{"compound": "a-SnO2-ZnO-MgO-Al2O3 (molar ratio 52.9:23.3:18:5.8)", "method": "r²SCAN with HSE06's shift", "remark": "a learned potential made the glass", "refractive index at 633 nm": 1.967}
{"compound": "a-Se67Ge33", "method": "r2SCAN", "remark": "a learned potential made the glass", "static dielectric constant": 8.45}
{"compound": "a-ZrO2-TiO2-La2O3 (molar ratio 55.7:35:9.3)", "method": "r²SCAN with HSE06's shift", "remark": "a learned potential made the glass", "calculated Tauc gap [eV]": 4.41, "refractive index at 633 nm": 2.231}
{"compound": "a-Te39Se27Ge23In11", "method": "r²SCAN with HSE06's shift", "remark": "a learned potential made the glass; this method failed a lab check: Tauc gap, between like materials", "calculated Tauc gap [eV]": 0.843}
{"compound": "a-Se74Ge11S9As6", "method": "r2SCAN", "remark": "a learned potential made the glass", "static dielectric constant": 7.93}
{"compound": "amorphous Sn65Ga35 oxide", "method": "r²SCAN+rVV10", "remark": "a learned potential made the glass", "density [g/cm³]": 6.268, "Young's modulus [GPa]": 132, "mean coordination of the cations": 5.45, "mean bond length [Å]": 2.018, "formation energy [eV/atom]": -1.82}
{"compound": "a-Al2O3-Y2O3-SiO2-B2O3 (molar ratio 35:20.8:33.3:10.8)", "method": "r2SCAN", "remark": "a learned potential made the glass", "static dielectric constant": 8.55}
{"compound": "a-Te57Si19S14Ge10", "method": "r²SCAN+rVV10", "remark": "a learned potential made the glass", "density [g/cm³]": 4.424, "Young's modulus [GPa]": 18.1, "mean coordination": 2.62, "mean bond length [Å]": 2.520, "formation energy [eV/atom]": -0.0903}
{"compound": "amorphous Si57Ca18Al13Ge12 oxide", "method": "r²SCAN with HSE06's shift", "remark": "a learned potential made the glass", "calculated Tauc gap [eV]": 5.94, "refractive index at 633 nm": 1.566}
{"compound": "amorphous Hf80Al20 oxynitride with 50% N", "method": "r2SCAN", "remark": "a learned potential made the glass", "static dielectric constant": 21.6}
{"compound": "a-Ta0.45Si0.4Y0.15O1.07N0.72", "method": "r2SCAN", "remark": "a learned potential made the glass", "formation energy [eV/atom]": -2.227}
{"compound": "a-Ta2O5-TiO2 (molar ratio 44.9:55.1)", "method": "r2SCAN", "remark": "a learned potential made the glass", "static dielectric constant": 22.2}